Calculated properties

We ran MACE-MPA-0+D3(BJ) (machine-learned potential) on trigonal GaInTe2 in P3m1 and found that its enthalpy of formation is -0.3 eV per atom.